[LAK on r²SCAN geometries] indium zinc oxide (amorphous, 1 In per 1 Zn), O atom (bonded to 2 In and 2 Zn; 3.21 Å from the defect) at an O vacancy holding one H (charge -1; as H on metal; the missing O was bonded to 3 In and 1 Zn; nearest metals In at 1.7 Å, In at 2.3 Å, In at 2.5 Å, In at 2.5 Å and Zn at 3.5 Å) (remark: such values missed their lab check; a learned potential made the glass; it may ionize in a larger cell; metals trap two of the electrons, and in HSE06 such forms are almost never as stable as charge +1; the sign means little, as η is near 1): ¹⁷O C_Q = -1.21 MHz
[HSE06 on r²SCAN geometries] gallium zinc oxide (amorphous, 5 Ga per 1 Zn), O atom (bonded to 3 Ga at 1.85 to 1.92 Å), defect-free, quenched sample 1 (remark: such values missed their lab check; a learned potential made the glass): ¹⁷O C_Q = 6.28 MHz
[LAK on r²SCAN geometries] amorphous InGaZnO4 quenched at 3 K/ps, O atom (neighbours Ga at 1.86 Å (which has 4 O), Zn at 2.02 Å (4 O), Zn at 2.08 Å (4 O), Zn at 2.17 Å (4 O); 2.56 Å from the defect) at an O vacancy (charge +2; the missing O was bonded to 1 In and 2 Ga; nearest metals Ga at 2.4 Å, Zn at 2.7 Å, Ga at 2.7 Å, In at 2.8 Å and Zn at 2.8 Å) (remark: such values missed their lab check; a learned potential made the glass): ¹⁷O C_Q = 3.09 MHz, EFG asymmetry parameter η = 0.62
[HSE06 on r²SCAN geometries] amorphous In-Ga-Zn oxide (In:Ga:Zn = 3:1:1), O atom (bonded to 4 In at 2.16 to 2.50 Å), defect-free, quenched sample 4 (remark: such values missed their lab check; a learned potential made the glass): ¹⁷O C_Q = 2.53 MHz
[LAK on r²SCAN geometries] amorphous In-Ga-Zn oxide (In:Ga:Zn = 1:1:2), O atom (bonded to 1 Ga and 3 Zn; 2.56 Å from the defect) at interstitial H (charge -1; as a hydroxyl; nearest metals Ga at 2.3 Å, Zn at 2.4 Å, Zn at 2.5 Å, Zn at 2.5 Å and In at 3.1 Å) (remark: such values missed their lab check; a learned potential made the glass; it may ionize in a larger cell; metals trap two of the electrons, and in HSE06 such forms are almost never as stable as charge +1): ¹⁷O C_Q = -1.10 MHz
[LAK on r²SCAN geometries] amorphous In-Ga-Zn-O (In:Ga:Zn = 1:3:6), O atom (bonded to 2 Ga and 2 Zn; 2.80 Å from the defect) at an O vacancy holding one H (charge +1; as H on metal; the missing O was bonded to 2 Ga and 1 Zn; nearest metals Ga at 1.8 Å, Zn at 2.3 Å, Ga at 2.3 Å, Zn at 3.1 Å and Ga at 3.1 Å) (remark: such values missed their lab check; a learned potential made the glass): ¹⁷O C_Q = -1.92 MHz
[LAK on r²SCAN geometries] amorphous In-Ga-Zn-O (In:Ga:Zn = 4:1:1), O atom (bonded to 4 In; 2.97 Å from the defect) at an O vacancy (charge 0; the missing O was bonded to 3 In and 1 Zn; nearest metals Zn at 1.9 Å, In at 2.0 Å, In at 2.1 Å, In at 2.3 Å and In at 3.7 Å) (remark: such values missed their lab check; a learned potential made the glass; it may ionize in a larger cell): ¹⁷O C_Q = 1.81 MHz
[LAK on r²SCAN geometries] amorphous In-Ga-Zn-O (In:Ga:Zn = 1:1:4), O atom (bonded to 1 Ga and 3 Zn; to 1 Ga and 2 Zn without the defect; 3.45 Å from the defect) at interstitial H (charge -1; as a hydroxyl; nearest metals In at 2.4 Å, Zn at 2.5 Å, In at 2.6 Å, Zn at 2.6 Å and Ga at 3.5 Å) (remark: such values missed their lab check; a learned potential made the glass; it may ionize in a larger cell; metals trap two of the electrons, and in HSE06 such forms are almost never as stable as charge +1): ¹⁷O C_Q = -2.32 MHz
[DFT (r2SCAN)] gallium zinc oxide (amorphous, 1 Ga per 1 Zn), O atom (bonded to 1 Ga and 2 Zn; 2.81 Å from the defect) at an O vacancy holding one H (charge +1; as H on metal; the missing O was bonded to 3 Ga; nearest metals Ga at 1.7 Å, Ga at 2.0 Å, Ga at 2.7 Å, Zn at 3.2 Å and Zn at 3.2 Å) (remark: such values missed their lab check; a learned potential made the glass; the sign means little, as η is near 1): ¹⁷O C_Q = 4.68 MHz, EFG asymmetry parameter η = 0.97
[LAK on r²SCAN geometries] amorphous In2O3 (a-In2O3), O atom (bonded to 4 In at 2.10 to 2.36 Å), defect-free, quenched sample 4 (remark: such values missed their lab check; a learned potential made the glass): ¹⁷O C_Q = 2.38 MHz
[LAK on r²SCAN geometries] amorphous In-Ga-Zn oxide (In:Ga:Zn = 1:3:2), O atom (bonded to 2 Ga and 1 Zn; 2.63 Å from the defect) at an O vacancy holding one H (charge +1; as H on metal; the missing O was bonded to 2 Ga and 1 Zn; nearest metals Ga at 1.7 Å, Zn at 1.9 Å, Ga at 2.1 Å, Ga at 2.9 Å and In at 3.5 Å) (remark: such values missed their lab check; a learned potential made the glass): ¹⁷O C_Q = 4.29 MHz
[LAK on r²SCAN geometries] amorphous In-Ga oxide (In:Ga = 1:2), O atom (bonded to 2 In and 1 Ga; 3.97 Å from the defect) at interstitial H (charge -1; as H on metal; nearest metals In at 1.8 Å, Ga at 2.1 Å, Ga at 3.1 Å, Ga at 3.4 Å and Ga at 3.7 Å) (remark: such values missed their lab check; a learned potential made the glass; usually not the lowest form at this charge): ¹⁷O C_Q = 3.88 MHz